Compound  Space group  Method  Volume [Å³/atom]
TiAg2C  I4/mmm  r2SCAN  14.1
Bi2Cu3PdO7  P2/m, no. 10  r2SCAN  12.9